## 2H-MoS₂ (P6₃/mmc), substitutional O impurity at the S site next to a substitutional Ti impurity at the Mo site (OS–TiMo), 2H, expt. lattice constants, q = -2, Cs defect symmetry
PBEsol results
bond length O-Ti (at the defect): 2.021 Å